DFT results

[LDA+U] Cu2MgMn3O8 in R-3m: net spin moment = 0.64 μB/atom; vs lab value: CuMg0.5Mn1.5O4 (alloy, spinel, Fd-3m): saturation moment per atom 0.399 μB (4.2 K, treated at 900 C in O2, furnace cooled)
[rVV10] ReAsBr in P-6m2, No. 187, at the lattice parameters of RePBr: net spin moment = 0.10 μB/atom
[revPBE] Fe3Si in Pm-3n, No. 223: net spin moment = 1.63 μB/atom; vs lab value: Fe3Si (D0_3, Fm-3m): saturation moment per atom 1.15 μB (polycrystal, 300 K, MPMS magnetometry)
[DFT (PBE)] La2TiAl3O9 in Cmmm, No. 65, under 3 GPa: net spin moment = 0.07 μB/atom